Computed values

| Formula | Symmetry | Case | Method | Shear elastic modulus [GPa] | Young's modulus of elasticity [GPa] |
|---|---|---|---|---|---|
| Ti<sub>2</sub>ReB<sub>2</sub> | P4/mbm | - | PBE | 192.1 | 460 |
| BaIr<sub>3</sub>Sn<sub>4</sub> | P4/mmm | - | r2SCAN | 36 | 97 |
| NaF2(BF4) | P-1 | - | r2SCAN | 4.7 | 13 |
| Tl<sub>2</sub>Hg<sub>2</sub>CdTe<sub>4</sub> | C2/c | - | r2SCAN+rVV10 | 12.5 | 32 |
| Ir<sub>2</sub>VGa | I4/mmm | - | r2SCAN | 100 | 267 |
| Lu3ZnN | Pm-3m | - | r2SCAN | 80 | 190 |
| C15 HfMo<sub>2</sub> | - | - | r2SCAN | 71 | 191 |
| Lu3Mg3Ga2B | P-62m | no spin | r2SCAN | 62 | 145 |